Computed values

ZrPd8 in I4/mmm (at 4 GPa) was studied in EAM (force field), where its cell volume per atom equals 15.4 Å³ per atom.